IrCa2Sr (space group Pnma), 193Ir Mössbauer resonance
functional: DFT-r2SCAN
quadrupole splitting (QS) at the Ir site: 1.47 mm/s
zz component of the Ir electric-field-gradient tensor in its principal axis system: 9.50 ×10²¹ V/m²
asymmetry parameter of the electric field gradient at Ir: 0.08

Au2Lu (space group I4/mmm), 197Au Mössbauer resonance
functional: DFT-r2SCAN
quadrupole splitting (QS) at the Au site: -1.45 mm/s
zz component of the Au electric-field-gradient tensor in its principal axis system: -13.6 ×10²¹ V/m²
asymmetry parameter of the electric field gradient at Au: 0.00

Au2CaSrAs2 (space group P-3m1), 197Au Mössbauer resonance
functional: DFT-r2SCAN
quadrupole splitting (QS) at the Au site: 4.62 mm/s
zz component of the Au electric-field-gradient tensor in its principal axis system: 43.5 ×10²¹ V/m²
asymmetry parameter of the electric field gradient at Au: 0.00

Zr2IrSi (space group P21/m), 193Ir Mössbauer spectrum
functional: DFT-r2SCAN
quadrupole splitting (QS) at the Ir site: 2.19 mm/s
zz component of the Ir electric-field-gradient tensor in its principal axis system: 13.9 ×10²¹ V/m²
asymmetry parameter of the electric field gradient at Ir: 0.32

AuCu4Ge (space group Imma), 197Au Mössbauer resonance
functional: DFT-r2SCAN
quadrupole splitting (QS) at the Au site: -0.84 mm/s
zz component of the Au electric-field-gradient tensor in its principal axis system: -7.85 ×10²¹ V/m²
asymmetry parameter of the electric field gradient at Au: 0.25

IrSr3Ba (space group Pmn21), 193Ir Mössbauer resonance
functional: r²SCAN+rVV10
quadrupole splitting (QS) at the Ir site: 1.81 mm/s
zz component of the Ir electric-field-gradient tensor in its principal axis system: 11.6 ×10²¹ V/m²
asymmetry parameter of the electric field gradient at Ir: 0.27

SnAu2Mg2 (space group P4/mbm), 197Au Mössbauer resonance
functional: DFT-r2SCAN
quadrupole splitting (QS) at the Au site: -1.07 mm/s
zz component of the Au electric-field-gradient tensor in its principal axis system: -8.99 ×10²¹ V/m²
asymmetry parameter of the electric field gradient at Au: 0.86

AuZnO2 (space group R-3m), 197Au Mössbauer resonance
functional: DFT-r2SCAN
quadrupole splitting (QS) at the Au site: -3.50 mm/s
zz component of the Au electric-field-gradient tensor in its principal axis system: -33.0 ×10²¹ V/m²
asymmetry parameter of the electric field gradient at Au: 0.00

AuRh2Ca5 (space group I4/mcm), 197Au Mössbauer resonance
functional: DFT-r2SCAN
quadrupole splitting (QS) at the Au site: 0.36 mm/s
zz component of the Au electric-field-gradient tensor in its principal axis system: 3.42 ×10²¹ V/m²
asymmetry parameter of the electric field gradient at Au: 0.00

InIrTi2 (space group P4/mmm), 193Ir Mössbauer resonance
functional: DFT-r2SCAN
quadrupole splitting (QS) at the Ir site: -0.72 mm/s
zz component of the Ir electric-field-gradient tensor in its principal axis system: -4.68 ×10²¹ V/m²
asymmetry parameter of the electric field gradient at Ir: 0.00

AuAgBa4O (space group Cmcm), 197Au Mössbauer resonance
functional: DFT-r2SCAN
quadrupole splitting (QS) at the Au site: 1.65 mm/s
zz component of the Au electric-field-gradient tensor in its principal axis system: 13.6 ×10²¹ V/m²
asymmetry parameter of the electric field gradient at Au: 0.98

IrInScO6 (space group P-31c), 193Ir Mössbauer resonance
functional: DFT-r2SCAN
quadrupole splitting (QS) at the Ir site: 0.18 mm/s
zz component of the Ir electric-field-gradient tensor in its principal axis system: 1.16 ×10²¹ V/m²
asymmetry parameter of the electric field gradient at Ir: 0.16

In2IrSm (space group Cmcm), 193Ir Mössbauer resonance
functional: DFT-r2SCAN
quadrupole splitting (QS) at the Ir site: 1.91 mm/s
zz component of the Ir electric-field-gradient tensor in its principal axis system: 11.5 ×10²¹ V/m²
asymmetry parameter of the electric field gradient at Ir: 0.71

AuFr2Br7 (space group I4/mmm), 197Au Mössbauer resonance
functional: r²SCAN+rVV10
quadrupole splitting (QS) at the Au site: 0.52 mm/s
zz component of the Au electric-field-gradient tensor in its principal axis system: 4.87 ×10²¹ V/m²
asymmetry parameter of the electric field gradient at Au: 0.00

Ga2Au2HfSc (space group P-6m2), 197Au Mössbauer resonance
functional: DFT-r2SCAN
quadrupole splitting (QS) at the Au site: 2.05 mm/s
zz component of the Au electric-field-gradient tensor in its principal axis system: 19.4 ×10²¹ V/m²
asymmetry parameter of the electric field gradient at Au: 0.00

Al3Au2PtZr3 (space group P-62m), 197Au Mössbauer resonance
functional: DFT-r2SCAN
quadrupole splitting (QS) at the Au site: -1.55 mm/s
zz component of the Au electric-field-gradient tensor in its principal axis system: -14.6 ×10²¹ V/m²
asymmetry parameter of the electric field gradient at Au: 0.00

AuMgY4 (space group F-43m), 197Au Mössbauer resonance
functional: DFT-r2SCAN
quadrupole splitting (QS) at the Au site: 5.01 mm/s
zz component of the Au electric-field-gradient tensor in its principal axis system: 47.2 ×10²¹ V/m²
asymmetry parameter of the electric field gradient at Au: 0.00

AuCuS4 (space group P2/c), 197Au Mössbauer resonance
functional: DFT-r2SCAN
quadrupole splitting (QS) at the Au site: 2.89 mm/s
zz component of the Au electric-field-gradient tensor in its principal axis system: 26.5 ×10²¹ V/m²
asymmetry parameter of the electric field gradient at Au: 0.40

AuRb2IBr6 (space group P21/c), 197Au Mössbauer resonance
functional: r²SCAN+rVV10
quadrupole splitting (QS) at the Au site: 0.55 mm/s
zz component of the Au electric-field-gradient tensor in its principal axis system: 5.14 ×10²¹ V/m²
asymmetry parameter of the electric field gradient at Au: 0.07

IrNiSrO6 (space group P312), 193Ir Mössbauer resonance
functional: DFT-r2SCAN
quadrupole splitting (QS) at the Ir site: 1.61 mm/s
zz component of the Ir electric-field-gradient tensor in its principal axis system: 10.4 ×10²¹ V/m²
asymmetry parameter of the electric field gradient at Ir: 0.06

IrMgCl6 (space group C2), 193Ir Mössbauer resonance
functional: r²SCAN+rVV10
quadrupole splitting (QS) at the Ir site: 0.85 mm/s
zz component of the Ir electric-field-gradient tensor in its principal axis system: 5.45 ×10²¹ V/m²
asymmetry parameter of the electric field gradient at Ir: 0.29

AuRh3La2As4 (space group P-4m2), 197Au Mössbauer resonance
functional: DFT-r2SCAN
quadrupole splitting (QS) at the Au site: -0.31 mm/s
zz component of the Au electric-field-gradient tensor in its principal axis system: -2.91 ×10²¹ V/m²
asymmetry parameter of the electric field gradient at Au: 0.00

Zn3Au2 (space group Cmcm), 197Au Mössbauer resonance
functional: DFT-r2SCAN
quadrupole splitting (QS) at the Au site: -1.29 mm/s
zz component of the Au electric-field-gradient tensor in its principal axis system: -12.1 ×10²¹ V/m²
asymmetry parameter of the electric field gradient at Au: 0.20

RhIrB2O6 (space group R-3), 193Ir Mössbauer resonance
functional: DFT-r2SCAN
quadrupole splitting (QS) at the Ir site: -0.39 mm/s
zz component of the Ir electric-field-gradient tensor in its principal axis system: -2.53 ×10²¹ V/m²
asymmetry parameter of the electric field gradient at Ir: 0.00